Formula & Symmetry & Case & Theory & Remark & Ionization potential [eV] & lab value \\
\hline
O$_{8}$SiZr$_{3}$ & I$\bar{4}$2m & (001) facet, outermost layer 2 O, subsurface 2 Zr, from the bulk band edges & HSE06 & - & 8.74 & - \\
WO3 & P21/c & (102) surface, ending in O over O and W, from the bulk band edges & r2SCAN & - & 9.07 & - \\
aluminium nitride (AlN) & - & (11$\bar{2}$0) facet, outermost layer AlN, subsurface AlN, from the bulk band edges & r2SCAN & - & 6.16 & AlN (P63mc): ionisation energy 9.5 eV (air-exposed epitaxial film, unchanged after sputter and anneal, synchrotron ARUPS) \\
grossite monocalcium dialuminate & - & (100) facet, outermost layer half a layer of CaO, subsurface AlO$_{2}$, from the bulk band edges & r2SCAN & - & 6.56 & - \\
BaAgScTe3 & P21/m & (100) surface, ending in Ag over Te, from the bulk band edges & HSE06 & - & 4.65 & - \\
ordered GeTe$_{0.5}$Se$_{0.5}$ & Pmc2$_{1}$ & (110) facet, outermost layer Ge$_{2}$TeSe, subsurface Ge$_{2}$TeSe, from the bulk band edges & HSE06 & - & 4.39 & - \\
BiMnO$_{6}$Sn & P4$_{2}$nm & (210) facet, outermost layer O, subsurface O, O (out of BiMnSnO$_{2}$) and BiMnSn, from the bulk band edges & r2SCAN & - & 6.27 & - \\
Cu$_{2}$Ga$_{2}$SeTe$_{3}$ & C2 & (110) facet, outermost layer Cu, subsurface Te, from the bulk band edges & r²SCAN+rVV10 & - & 4.85 & - \\
α-Zr2O(PO4)2 & C2/m & (20-1) surface, ending in O over O and P, from the bulk band edges & r2SCAN & - & 8.18 & - \\
DyAgSe2 & I41md & (100) surface, ending in DyAgSe2 over DyAgSe2, from the bulk band edges & HSE06 & 4f levels left out & 4.47 & - \\
alpha-TeO2 & P41212 & (100) surface, ending in Te over O, from the bulk band edges & r2SCAN & - & 5.99 & - \\
FeO$_{4}$Ru & P2$_{1}$/c & (11$\bar{1}$) facet, outermost layer 0.25 O (out of O), subsurface O, from the bulk band edges & r2SCAN & - & 6.84 & - \\